Formula	Symmetry	System	Method	Result
TlBiP₂S₆	P2₁, monoclinic	-	r²SCAN+rVV10	D_calc 4.65 g/cm^3; energy above the convex hull of competing phases -17 meV/atom; atomization energy per atom 3.48 eV/atom
GeSiS₄	I-4, tetragonal	-	QSGW with the vertex	Eg (QSGW with vertex corrections) 4.37 eV; smallest direct gap in vertex-corrected quasiparticle self-consistent GW 4.59 eV
AgHg₂InS₄	I-4, tetragonal	-	r²SCAN+rVV10	total magnetic moment per atom 0.00 μB per atom
Tl₃MnO₄	P6₃, hexagonal	transition: Curie	HSE06 fit to orders, Monte Carlo	TC (HSE06, energy mapping) 1 K
Ta₂Mn₃Ir	R-3m, rhombohedral	-	r²SCAN	maximum local magnetic moment 2.94 μ_B; spontaneous magnetization 0.00 T; magnitude of the spin polarisation P at the Fermi energy 0.00 %; magnetic energy difference ΔE = E_other − EFM (lowest-energy other order) -63 meV per magnetic atom
WMo₃	Fm-3m, cubic	(331) surface plane	r²SCAN	surface energy per unit area 3.35 J m⁻²
La3Pd4Zn4	Immm	-	GGA-PBEsol	total magnetic moment per atom 0.00 μB per atom
Ho₃AlN	Pm-3m, cubic	(110) surface plane	r²SCAN	WF 2.67 eV
NaBa₃TaO₆	R-3c, rhombohedral	-	r²SCAN	atomic volume 16.6 Å³ per atom
W₂NiB₂	Immm, orthorhombic	(011) surface plane, spin-paired calculation	r²SCAN	surface energy per unit area 3.64 J m⁻²
YNiBiO	P4/nmm, tetragonal	-	r²SCAN	bulk modulus K 78 GPa
Hf₄ZnN₂	R-3m, rhombohedral	-	r²SCAN	atomic volume 15.4 Å³ per atom
Zr10Ga3Sb3	P-62m	-	r²SCAN	atomic volume 21.4 Å³ per atom
Fe₅SiB₂	I4/mcm, tetragonal	H interstitial	r²SCAN	H binding energy (one added atom) -0.34 eV; effective volume of one added hydrogen atom 2.3 Å3
ZnTi4N3	P63/mmc	-	r²SCANh	atomic volume 11.1 Å³ per atom
HgCd2Te2Se	I-4m2	-	r²SCAN+rVV10	total magnetic moment per atom 0.00 μB per atom
Ag₂HgSnTe₂Se₂	C2, monoclinic	-	HSE	calculated Eg (direct) 0.52 eV; calculated Eg (with SOC) 0.34 eV
ZrMo₂Al₄	I4/mmm, tetragonal	(101) surface plane	r²SCAN	WF 4.57 eV
In₂O₃	Pbcn, orthorhombic	(100) surface plane	the study of adsorption in HSE06+D4 (starting from r²SCAN's structures)	HSE06-D4 adsorption energy of OH 1.655 eV
Bi2AsSe	R-3m	-	r²SCAN+rVV10	D_calc 8.75 g/cm^3; energy above the convex hull of competing phases 97 meV/atom; atomization energy per atom 2.82 eV/atom; electronic DOS g(EF) 0.48 per eV per atom
inverse trirutile Cr₂WO₆	-	(001) surface plane, on: cation	r²SCAN+U	CO adsorption energy (ΔE_ads) at a cationic metal or metalloid center -0.79 eV; H₂O adsorption energy (ΔE_ads) at a cationic metal or metalloid center -1.45 eV; E_ads(CO) − E_ads(H₂O) on a metal or metalloid ion 0.66 eV
BiAsO₄	P2₁/c, monoclinic	-	an optimally tuned hybrid with spin-orbit coupling	calculated E_gap 4.92 eV
Sc₃GeN	P4/mbm, tetragonal	-	r²SCAN	D_calc 4.45 g/cm^3; energy above the convex hull of competing phases 72 meV/atom; atomization energy per atom 5.45 eV/atom; electronic DOS g(EF) 0.56 per eV per atom
PtAl₃₅N₃₆	P3m1, trigonal	-	HSE	calculated E_gap 1.91 eV
ScHf₄N₄	I4/m, tetragonal	neutral N vacancy defect	r²SCAN	change in net magnetic moment per vacancy 0.00 μ_B
PdPt₁₅Si₂₄	P3m1, trigonal	-	r²SCAN	D_calc 9.68 g/cm^3; energy above the convex hull of competing phases 27 meV/atom; atomization energy per atom 5.55 eV/atom; electronic DOS g(EF) 0.24 per eV per atom
IrCu₃	R-3m, rhombohedral	-	r²SCAN	D_calc 12.80 g/cm^3; energy above the convex hull of competing phases 53 meV/atom; atomization energy per atom 4.65 eV/atom; electronic DOS g(EF) 0.51 per eV per atom
Dion–Jacobson CsBa₂Nb₃O₁₀	-	-	a learned potential, harmonic, on a structure that the potential relaxed and DFT didn't	lowest Γ-point optical phonon frequency from a machine-learned potential (negative if imaginary) 23 cm⁻¹; maximum phonon frequency at Γ from a machine-learned interatomic potential (no NAC) 957 cm⁻¹; phonon ω_min over cell-doubling q (ML potential, < 0 if imaginary) -54 cm⁻¹; wavenumber of the largest imaginary mode from a machine-learned force field (written as negative, 0 if absent) -54 cm⁻¹; MLIP maximum phonon frequency 957 cm⁻¹
Ti₄GeN₃	P6₃/mmc, hexagonal	(10-10) surface plane	r²SCAN	surface energy per unit area 1.76 J m⁻²
Pr₂PdBi₄	P-4m2, tetragonal	-	r²SCAN+rVV10	atomic volume 29.5 Å³ per atom
Pd2Tl	Pnma	(210) surface	r²SCAN	surface energy per unit area 0.94 J m⁻²
CuGe₁₂Si₁₆Sb₃	P1, triclinic	-	r²SCAN	atomic volume 22.2 Å³ per atom